Calculated properties

When a neutral Al atom on Si's site in H-covered 4H-SiC(11-20) (1.07 nm² cell) is calculated with HSE06-D3(BJ)//r2SCAN+rVV10 (remark: r2SCAN+rVV10 missed its lab check; its electronic state is in doubt), the segregation energy from the fifth atomic layer to the top atomic layer (negative if favourable) is 0.34 eV, the segregation energy from the fifth atomic layer to the second atomic layer (negative if favourable) is 0.10 eV, the segregation energy from the fifth to the third atomic layer (negative if favorable) is -0.01 eV, the segregation energy from the fifth atomic layer to the fourth atomic layer (negative if favourable) is 0.00 eV and the segregation energy from the fifth atomic layer to the top atomic layer, with that site's H gone to the gas as ½ H2 (negative if favourable) is -1.04 eV. When a neutral S atom on C's site in H-covered 4H-SiC(000-1) (0.98 nm² cell) is calculated with HSE06-D3(BJ)//r2SCAN+rVV10 (remark: r2SCAN+rVV10 missed its lab check; other bonds change too; the dopant has lost some of that site's bonds), the segregation energy from the fifth atomic layer to the top atomic layer (negative if favourable) is -1.47 eV. When a neutral Si atom on Al's site in pristine AlN(11$\bar{2}$0) (slab area 1.07 nm² per cell) is calculated with rev-vdW-DF2//r2SCAN+rVV10 (remark: r2SCAN+rVV10 missed its lab check; the reference has a trapped carrier, so it depends on that one's depth), the segregation energy from the fifth atomic layer to the top atomic layer (negative if favourable) is -1.33 eV, the segregation energy from the fifth atomic layer to the second atomic layer (negative if favourable) is -0.74 eV and the segregation energy from the fifth atomic layer to the third atomic layer (negative if favourable) is -0.44 eV. We ran rev-vdW-DF2//r2SCAN+rVV10 on a neutral C atom on N's site in clean AlN(11-20) (1.07 nm² cell) (remark: r2SCAN+rVV10 missed its lab check) and found that its segregation energy from the fifth atomic layer to the top atomic layer (negative if favourable) is -0.89 eV, its segregation energy from the fifth atomic layer to the second atomic layer (negative if favourable) is -0.23 eV, its segregation energy from the fifth atomic layer to the third atomic layer (negative if favourable) is -0.11 eV and its segregation energy from the fifth atomic layer to the fourth atomic layer (negative if favourable) is -0.04 eV.